Calculated properties

According to DFT (PBEsol), Mg$_{3}$SnSe$_{4}$ (Cmmm) (remark: without LO-TO splitting) has a highest phonon wavenumber at q = 0 (without LO–TO splitting) of 276 cm^-1.